r²SCAN+rVV10 gives CsI2Br [Pnma, no. 62] a lowest optical phonon frequency ω_opt(Γ) of 28 cm-1 and a max. Gamma-point phonon frequency (incl. LO/TO splitting) of 178 cm-1.
Experiment gives NbLiO3 (R3c) an optical gap of 3.8 eV (optical absorption). hybrid DFT (HSE06) gives NbLiO3 [Pna2_1, no. 33] a computed band gap of 4.64 eV.